First-principles data

| compound | space group | method | remark | formation energy [eV per atom] |
|---|---|---|---|---|
| Rb2LiAlF6 | P-3m1 | DFT (PBEsol) | - | -3.2 |
| InMgRhZr | F-43m | DFT (PBEsol) | - | -0.5 |
| KCd2Zn2As3 | R-3m | r2SCAN+SOC | doubtful: it includes the strain energy of another functional's geometry | -0.4 |
| GeSeTe | Pmm2 | DFT (LDA) | - | 0.0 |
| Mn5Ti4W | P4/mmm | DFT (r2SCAN) | doubtful: it includes the strain energy of another functional's geometry | -0.1 |
| Br6CdTa2 | C2/m | rev-vdW-DF2 | - | -0.9 |
| Al3GaIn6P10 | Pm | DFT (PBEsol) | - | -0.3 |
| Ca6SeTe5 | C2/m | SOGGA11 | - | -1.8 |
| Mo7NbTa | Fmm2 | hybrid DFT (HSE06) | - | -0.1 |
| As4Zn | P21/c | MACE-MPA-0 (machine-learned potential) | - | 0.0 |
| Al4GaIn3Sb8 | Pm | MACE-MPA-0 (machine-learned potential) | - | -0.1 |
| Ag3Cu7 | P4mm | DFT (LDA) | doubtful: it includes the strain energy of another functional's geometry | 0.1 |
| GeLaMn2Si | I4mm | SevenNet-0 (machine-learned potential) | - | -0.5 |
| Ga4SSeSi2 | I-4 | vdW-DF-cx | doubtful: it includes the strain energy of another functional's geometry | -0.3 |
| PbTe2 | Pnnm | DFT (r2SCAN) | - | -0.3 |
| MnPSe4 | C2/m | DFT (PBEsol) | doubtful: it includes the strain energy of another functional's geometry | -0.3 |